Computed values

1. CaTiF5 (C2/c), (11-2) surface: r2SCAN meta-GGA ionization potential 3.8 eV
2. Cs2HgSiTe4 (I-42m), (110) surface: r2SCAN+rVV10 ionization potential 3.2 eV
3. SrGaGeH (P3m1, #156), (11-20) surface: r2SCAN meta-GGA ionization potential 3.9 eV
4. Zn2Mo3O8 (P6_3mc, #186), (10-10) surface: r2SCAN+U+rVV10 ionization potential 4.7 eV [experiment: Zn2Mo3O8 (P63mc): ionisation energy = 6.3 eV (polycrystalline film, unintentionally n-type)]